DFT results

LaNi2Zn5 (Immm) by mBEEF (remark: doubtful: it includes the strain energy of another functional's geometry) → formation energy per atom -0.3 eV per atom
Hg2InSe (C2/m), (110) surface, 3.9 Å film by HSE06 → IP 4.8 eV
Zr5FeZn4 (P4/mmm), (110) facet, 9.2 Å film by HSE06 (remark: doubtful: it includes the strain energy of another functional's geometry) → surface energy σ 1.8 J/m²
LiMoOsAl (F-43m), (110) facet, 4.3 Å film by PBEsol → electronic density of states near the Fermi level (within about 0.2 eV) 1.004 states/eV per atom